First-principles data

ScOI, S substituting for O (site 2 of 2) in a sheet, 1 in 8 by HISS (remark: doubtful) → electron affinity χ 3.33 eV
Zr<sub>2</sub>N<sub>2</sub>O (I4/mmm), (100) face, d<sub>slab</sub> = 8.0 Å by PBEsol → electron affinity χ 2.59 eV